Computed values

Within DFT-PBEsol, In₃GaP₄ (space group Pmmm, orthorhombic) (under 1.5 GPa) is found to have a longest P–neighbour distance in the first coordination sphere of 2.670 Å and a volumetric change of -2.575 %. Ga2Al2N2AsP (space group P2) (+1.5% biaxial strain in the (001) plane) was studied in DFT-r2SCAN, where its longest P–neighbour distance in the first coordination sphere equals 2.325 Å and its out-of-plane strain ε_⊥ for the (001) orientation equals -1.355 %. Nb2AsP3 (space group Cm) (-2.25% uniaxial strain along [001]) was studied in DFT-PBE, where its longest P–neighbour distance in the first coordination sphere equals 3.009 Å and its average Poisson strain equals 0.536 %. Within DFT-PBEsol, ZrMoP₂ (space group Imm2, orthorhombic) (+1% axial strain in the [001] direction) is found to have a longest P–neighbour distance in the first coordination sphere of 2.623 Å and an average Poisson strain of -0.297 %. Ga₂AlPAs₂ (space group Imm2, orthorhombic) was studied in DFT-PBE, where its longest P–neighbour distance in the first coordination sphere equals 2.404 Å. Within DFT-PBE, TaNbP₂ (space group Imm2, orthorhombic) (ε_biax = -0.8% in the (001) plane) is found to have a longest P–neighbour distance in the first coordination sphere of 2.534 Å and an out-of-plane strain ε_⊥ for the (001) orientation of 0.780 %. Within DFT-r2SCAN, Ga4PAs3 (space group Amm2) (-3% biaxial strain in the (001) plane) is found to have a longest P–neighbour distance in the first coordination sphere of 2.371 Å and an out-of-plane strain ε_⊥ for the (001) orientation of 2.517 %. In₄GaAlP₆ (space group Pm, monoclinic) (+1.5% axial strain in the [100] direction) was studied in DFT-PBE, where its longest P–neighbour distance in the first coordination sphere equals 2.604 Å and its average Poisson strain equals -0.378 %. Ta₂N₂PCl (space group Pc, monoclinic) (ε_biax = -1% in the (010) plane) was studied in DFT-PBE, where its longest P–neighbour distance in the first coordination sphere equals 2.525 Å and its out-of-plane strain ε_⊥ for the (010) orientation equals 0.600 %.